Simulation summary

| Crystal | Symmetry | Case | Functional | Result |
|---|---|---|---|---|
| NiPd$_2$CoSi$_4$ | Pm | - | r²SCAN | D(E) averaged from about 0.2 eV below to about 0.2 eV above E$_F$ 0.251 states/eV per atom |
| GaSe | Fm-3m | - | GGA-PBEsol | D(E) averaged from about 0.2 eV below to about 0.2 eV above E$_F$ 0.406 states/eV per atom; average v$_F$ 10.02 10⁵ m/s |
| PdIrLaSb$_2$ | P4/nmm | - | r²SCAN | D(E) averaged from about 0.2 eV below to about 0.2 eV above E$_F$ 0.385 states/eV per atom |
| Bi$_2$Lu$_2$Cs$_2$S | I4/mmm | - | HSE | D(E) averaged from about 0.2 eV below to about 0.2 eV above E$_F$ 0.200 states/eV per atom |
| PtFe$_7$ | I4/mmm | - | GGA-PBEsol | D(E) averaged from about 0.2 eV below to about 0.2 eV above E$_F$ 0.750 states/eV per atom; near-E$_F$ spin polarization -8.75 %; arithmetic mean of the Voigt and Reuss shear moduli 88.78 GPa; isotropic Young's modulus in the Voigt–Reuss–Hill (VRH) scheme 231.3 GPa; second-order elastic constant C$_{11}$ 324.8 GPa; second-order elastic constant C$_{12}$ 92.87 GPa |
| Pd$_2$Pt$_5$Cd | I4/mmm | +1.8% shear strain between [001] and [100] | LDA | D(E) averaged from about 0.2 eV below to about 0.2 eV above E$_F$ 1.218 states/eV per atom |
| ordered Zr$_{1.5}$Ti$_{1.5}$Ir | R32 | - | GGA-PBEsol | D(E) averaged from about 0.2 eV below to about 0.2 eV above E$_F$ 1.284 states/eV per atom |
| In$_3$Rh$_4$Sc | Pmmm | - | MS-PBEl | D(E) averaged from about 0.2 eV below to about 0.2 eV above E$_F$ 0.286 states/eV per atom |